| formula | space group | case | method | result |
|---|---|---|---|---|
| Pb₃Se₅Sn₂ | R-3m, rhombohedral | (11-20) slab, 6.4 Å film | HSE12 | EA 4.08 eV |
| YTaN2 | Pnma | - | GGA-PBEsol | min. optical phonon freq. at Γ (imag. as negative) 104.2 1/cm |
| Mo₅Ta₃ | I4mm, tetragonal | - | PET-OMAD-S (machine-learned potential) | G_VRH 76.41 GPa; Young's modulus (Voigt–Reuss–Hill average) 206.2 GPa; C11 324.7 GPa; C12 204.5 GPa; C13 160.5 GPa; C33 354.7 GPa |
| Pd3AgZn | C2/m | (001) surface, 14.1 Å film | GGA-PBEsol | electronic density of states near the Fermi level (within about 0.2 eV) 0.464 states/eV per atom |
| Co4NiCu | P3m1 | (11-20) surface, 4.9 Å film | vdW-DF | work function φ 4.05 eV |
| Ga₃NP₂ | I-4m2, tetragonal | (100) slab, 5.5 Å film | HSE | valence band maximum below the vacuum level 5.46 eV |
| AlO₆Si₂ | C222, orthorhombic | - | r²SCAN | a 5.073 Å; lattice parameter b 9.132 Å; unit cell dimension c 5.779 Å |
| GeO₈TiZr₂ | C222, orthorhombic | Nb(Ti) center, 1 in 4 | r²SCAN+D3(BJ) | net spin magnetisation per cell 1 μB; largest atomic spin magnetic moment 0.300 μB |
| Al₂NbPt₃ | P4/mmm, tetragonal | (101) slab, 10.9 Å film | HSE | theoretical energy band gap 0.00 eV |
| Ag₂CaGaS₄ | I-42m, tetragonal | (100) slab, 16.9 Å film | GGA-PBEsol | electronic density of states near the Fermi level (within about 0.2 eV) 0.321 states/eV per atom |
| AgAl₂Mn | P4/mmm, tetragonal | - | HSE | theoretical energy band gap 0.00 eV |
| CsH₃O₆P₂ | P-1, triclinic | Sb(P) center (site 2 of 2), 1 in 4 | HSE | theoretical maximum gap around the Fermi energy 5.247 eV; theoretical electronic gap between occupied and empty levels 5.247 eV |